DFT results

Formula & Case & Theory & Remark & Result \\
\hline
fluorinated bixbyite In2O3(111), with 3.4 F per nm² & ligand transfer F* + Al(CH3)3 → CH3* + AlF(CH3)2, which hands CH3 to a top In atom (originally bonded to 3 O and 3 F; already with 2 CH3 in place of as many F; already 2.7 Å from its original site), 1.78 nm² cell & RPBE//r2SCAN+rVV10 & r2SCAN+rVV10 missed its lab check on barriers; a higher saddle may lie on the way & apparent activation barrier relative to the separated reactants -0.20 eV \\
H-covered 3C-SiC(001)-2×1 & reaction NH2(g) + H* → NH3(g) (abstraction by a radical) at a surface Si atom, 1.52 nm² cell & r2SCAN+rVV10 & this method missed its lab check on barriers; a higher saddle may lie on the way & relative energy of the transition state (zero = separated reactants) -0.09 eV; reverse barrier height with respect to the products in their adsorbed state 1.11 eV \\